DFT results

Calculations on an N atom (in C7H10NZr; bonded to 2 C and Zr, and to Zr of the surface) of the adsorbed product of the step O-Zr(C5H5)(NMe2)2* → O-Zr(C5H5)(NMeCH2)* + HNMe2 (earlier: ZrCp(NMe2)3 binds at O-H and loses NMe2 as HNMe2) on hydroxylated (-111) face of monoclinic-phase ZrO2 bearing 4.5 bridging OH groups per square nanometer (adsorbate coverage of 0.75 per nm²) with r2SCAN on r2SCAN+rVV10 geometries (remark: the product may have lower forms) yield a Bader atomic charge q(N) in the electronic ground state of -1.34 e, a Bader charge of N with the core hole (hole charge included) of -1.23 e and a Bader electron gain ΔN of the adsorbate in response to core ionization (overestimates the transferred charge) of 0.27.
With r2SCAN on r2SCAN+rVV10 geometries, we obtain for an N atom (bonded to 2 C and Hf) of intact adsorbed Hf(NEt2)4 on bare Ru(0001) surface (adsorbate coverage of 0.63 per nm²) a Bader atomic charge q(N) in the electronic ground state of -1.27 e.
Calculations on an N atom (bonded to 3 C; one of 2 alike) of intact adsorbed 1,3-dimethylimidazol-2-ylidene on bare Co(0001) surface (adsorbate coverage of 1.19 per nm²) with r2SCAN on r2SCAN+rVV10 geometries yield a Bader atomic charge q(N) in the electronic ground state of -1.33 e.
With r2SCAN on r2SCAN+rVV10 geometries, we obtain for an N atom (bonded to H and 2 C, and to Hf of the surface) of intact adsorbed HNMe2 on pristine (001) facet of m-HfO2 (adsorbate coverage of 0.95 per nm²) (remark: the surface is metastable, as it has a lower form) a Bader atomic charge q(N) in the electronic ground state of -1.21 e, a Bader charge of N with the core hole (hole charge included) of -1.21 e and a Bader electron gain ΔN of the adsorbate in response to core ionization (overestimates the transferred charge) of 0.18.
With r2SCAN on r2SCAN+rVV10 geometries, we obtain for an N atom (in C6H16N2Zr; bonded to 2 C and Zr; one of 2 alike) of the adsorbed product of the step O-H* + O-Zr(NEtMe)3* → (O)2Zr(NEtMe)2* + HNEtMe (earlier: Zr(NEtMe)4 binds at O-H and loses NEtMe as HNEtMe) on amorphous InGaZnO4 with a surface OH density of 6.9 nm⁻² (adsorbate coverage of 0.86 per nm²) (remark: one small patch, and a learned potential made the glass; the surface is metastable, as it has a lower form; the product may have lower forms) a Bader atomic charge q(N) in the electronic ground state of -1.35 e, a Bader charge of N with the core hole (hole charge included) of -1.22 e, a Bader electron gain ΔN of the adsorbate in response to core ionization (overestimates the transferred charge) of 0.18 and a range of initial-state N 1s core-level shifts among like atoms (max − min) of 0.05 eV.
With r2SCAN, we obtain for a Rh interstitial in wurtzite GaN [P6_3mc] (in the q = +3 charge state) a mean Bader charge per atom for 6 N atoms lying 2.2 Å from the defect center of -1.51 e, a mean Bader charge per atom for 3 Ga atoms lying 2.3 Å from the defect center of 1.58 e, a mean Bader charge per atom for 2 Ga atoms lying 2.7 Å from the defect center of 1.61 e, a Ga Bader charge (one atom, 2.8 Å from the defect center) of 1.62 e and a mean Bader charge per atom for 3 Ga atoms lying 3.8 Å from the defect center of 1.62 e.
With r2SCAN, we obtain for N hopping between interstitial positions in V2AlC [P6_3/mmc] (rate-limiting saddle for three-dimensional diffusion, N bonded to 6 V, with host C atoms pushed off their ideal sites) a partial charge on nitrogen from Bader analysis of -1.69 e and a QTAIM atomic basin volume of N of 9.4 Å³.
Calculations on Pd on Al's site in wurtzite AlN [P63mc] (charge -3, atom: N with 3 Al at 1.79 to 1.80 Å and 1 Pd at 2.19 Å, 2.2 Å from the defect) with r2SCAN yield a ground-state q_Bader(N) of -2.22 e and a defect-induced change in the Bader charge on nitrogen of 0.18 e.
Calculations on a H interstitial adjacent to Si incorporated on the B sublattice in h-BN (at the measured lattice, charge 0, atom: N with 3 B at 1.45 to 1.46 Å, 2.9 Å from the defect) with r2SCAN yield a ground-state q_Bader(N) of -2.22 e and a defect-induced change in the Bader charge on nitrogen of 0.00 e.
Calculations on an N atom (in NO2; bonded to 2 O) of reacted HNO3 (split into NO2 (on Cu) and OH (on Cu)) on bare Cu(111) (coverage 1.14 per nm²) with r2SCAN on r2SCAN+rVV10 geometries (remark: other products may be lower) yield a Bader atomic charge q(N) in the electronic ground state of 0.62 e, a Bader charge of N with the core hole (hole charge included) of 0.05 e and a Bader electron gain ΔN of the adsorbate in response to core ionization (overestimates the transferred charge) of 1.04.
With r2SCAN on r2SCAN+rVV10 geometries, we obtain for an N atom (in C6H18N3Sn; bonded to 2 C and Sn; one of 2 alike) of reacted Sn(NMe2)4 (split into C6H18N3Sn (on Ge and Si) and C2H6N (on Si)) on p(2×2) asymmetric-dimer phase of clean Si0.5Ge0.5(100) (adsorbate coverage of 0.82 per nm²) (remark: one random arrangement of the alloy; other products may be lower) a Bader atomic charge q(N) in the electronic ground state of -1.30 e, a Bader charge of N with the core hole (hole charge included) of -1.21 e and a Bader electron gain ΔN of the adsorbate in response to core ionization (overestimates the transferred charge) of 0.32.
Calculations on an N atom (in C2H6N; bonded to 2 C, and to Ta of the surface) of reacted Sn(NMe2)4 (split into C6H18N3Sn (on Ta) and C2H6N (on Ta)) on bare cubic TaN(100), distorted (coverage 0.65 per nm²) with r2SCAN on r2SCAN+rVV10 geometries (remark: the thin slab distorts; the surface is metastable, as it has a lower form; other products may be lower) yield a Bader atomic charge q(N) in the electronic ground state of -1.26 e, a Bader charge of N with the core hole (hole charge included) of -1.19 e and a Bader electron gain ΔN of the adsorbate in response to core ionization (overestimates the transferred charge) of 0.54.
Calculations on an N atom (in C8H21N2Si; bonded to 2 C and Si; one of 2 alike) of reacted SiH2(NEt2)2 (split into C8H21N2Si (on O) and H (on Mo)) on Mo(110)-(2×1) with 0.5 ML of O in threefold hollow sites (adsorbate coverage of 0.55 per nm²) with r2SCAN on r2SCAN+rVV10 geometries (remark: other products may be lower) yield a Bader atomic charge q(N) in the electronic ground state of -1.57 e, a Bader charge of N with the core hole (hole charge included) of -1.34 e, a Bader electron gain ΔN of the adsorbate in response to core ionization (overestimates the transferred charge) of 0.25 and a range of initial-state N 1s core-level shifts among like atoms (max − min) of 0.13 eV.
Calculations on an N atom (in a molecule with no bond to the surface; bonded to 2 C and W; one of 2 alike) of intact adsorbed W(NtBu)2(NMe2)2 on α-cristobalite SiO2(101) with OSiMe3 and OH coverages of 2.4 and 2.4 nm⁻² (adsorbate coverage of 0.61 per nm²) with r2SCAN on r2SCAN+rVV10 geometries (remark: one of several forms of this termination) yield a Bader atomic charge q(N) in the electronic ground state of -1.26 e, a Bader charge of N with the core hole (hole charge included) of -1.19 e, a Bader electron gain ΔN of the adsorbate in response to core ionization (overestimates the transferred charge) of 0.05 and a range of initial-state N 1s core-level shifts among like atoms (max − min) of 0.11 eV.
Calculations on a surface N atom (bonded to 2 H, and to O of the adsorbate; donating an H bond to N; 0.6 Å above the adsorbate-free surface's top heavy atom) beside reacted O3 (split into H2NO (with NH2 from the slab, with no bond to the surface) and O2 (on Si)) on β-Si3N4(10-10) with 4.5 NH2 and 4.5 NH per nm² (coverage 0.76 per nm²) with r2SCAN on r2SCAN+rVV10 geometries (remark: other products may be lower) yield a Bader atomic charge q(N) in the electronic ground state of -0.43 e.
Calculations on an N atom (bonded to H, C and Si, and to Si of the surface) of intact adsorbed SiH2(NHtBu)2 on pristine (010) facet of Pnma NiSi (smallest lattice constant b) (adsorbate coverage of 0.44 per nm²) with r2SCAN on r2SCAN+rVV10 geometries (remark: the thin slab distorts; the surface is metastable, as it has a lower form) yield a Bader atomic charge q(N) in the electronic ground state of -1.65 e, a Bader charge of N with the core hole (hole charge included) of -1.47 e and a Bader electron gain ΔN of the adsorbate in response to core ionization (overestimates the transferred charge) of 0.53.